DFT-PBE gives neutral selenium on the tin site in zirconium tin selenide ZrSnSe4 (Imma) (24-atom cell) a density of states within about 0.4 eV of the Fermi level of 0.250 states/eV per atom.